Calculated properties

ScAg3Zn2 [P63/mmc] by optPBE-vdW -> density of states within about 0.4 eV of the Fermi level 0.517 states/eV per atom